Simulation summary

formula; system; theory; remark; binding energy of the In 3d5/2 photoemission line (zero at the Fermi level, calibrated using one measured line) [eV]
clean (111) surface of platinum; "In atom (in C2H6In; bonded to 2 C, and to 3 Pt of the surface) of the adsorbed product of the step InMe3 → InMe2* + Me*, surface coverage 0.94 nm⁻²"; PBEsol ΔSCF on r2SCAN+rVV10 geometries; "its lab check passed, but had no case like this; the program warned about the relaxation's electronic state; its calibration, in a metal, may not carry over; the product may have lower forms"; 443.35